Simulation summary

CuScZrS4 (Imma) by r2SCAN -> average volume of copper atoms by Bader partitioning 14.3 Å³, average volume of scandium atoms by Bader partitioning 10.0 Å³, average volume of zirconium atoms by Bader partitioning 12.4 Å³, average volume of sulfur atoms by Bader partitioning 26.2 Å³